Calculated properties

Hg2MnZnS2Se2 in P1, +3% biaxial strain in the (001) plane, other dimensions held
functional: r²SCAN
mean distance to the nearest neighbour: 2.513 Å
shortest distance from Zn to its first shell of neighbours: 2.419 Å
longest distance from Zn to its first shell of neighbours: 2.531 Å

Hg3PbTe4 in P-43m
functional: PET-MAD-S 1.6+D3(BJ) (machine-learned potential)
lowest optical phonon at the zone centre (negative if imaginary): 17.59 cm⁻¹